Simulation summary

formula	space group	theory	result
NaGdTiO4	Pbcm	r²SCAN+U	ρ_calc 5.47 g/cm3; formation energy ΔE_cp relative to the most competing phases 15 meV/atom
AgCu3Se3	#148	DFT (r2SCAN)	ρ_calc 6.66 g/cm3; formation energy ΔE_cp relative to the most competing phases 36 meV/atom; cohesive energy (E_coh) 3.31 eV/atom; Fermi-level density of states 0.65 per eV per atom
LiAlSe2	Pna21	r²SCAN+rVV10	ρ_calc 3.47 g/cm3; formation energy ΔE_cp relative to the most competing phases -91 meV/atom; cohesive energy (E_coh) 3.94 eV/atom
PdSn	#62	DFT (r2SCAN)	ρ_calc 9.60 g/cm3; formation energy ΔE_cp relative to the most competing phases -45 meV/atom; cohesive energy (E_coh) 4.19 eV/atom; Fermi-level density of states 0.25 per eV per atom